DFT results

compound & space group & system & method & result \\
\hline
CoNiZr2 & P21/m & pressure: 12 GPa & r2SCAN & first-shell Zr bond distance (max.) 2.736 angstrom; (V − V_0)/V_0 -6.777 % \\
C5CrMoSi3 & R3m & - & PBEsol & magnetization M 0.20 μ_B/atom \\
BaGa2In2Mg4Sr & Amm2 & - & HSE06 & bulk modulus B_0 38 GPa \\
ordered ScTe0.5Se0.5 & P-6m2 & - & rSCAN & average volume per atom 23.0 A^3/atom \\
CsKRbBiF6 & R3 & - & rMS-RPBEl & average volume per atom 24.2 A^3/atom \\
CuLaSr & Cmcm & - & r2SCAN & ΔE_f -0.07 eV/atom \\
BiGaO4 & Cmmm & under +2.25% shear between [100] and [001] & MACE-MPA-0 (machine-learned potential) & lowest optical-branch frequency at the BZ center (negative for an imaginary mode) 115.5 1/cm \\
Ga2LaPdZn & F222 & - & HSE06 & theoretical energy band gap 0.00 eV \\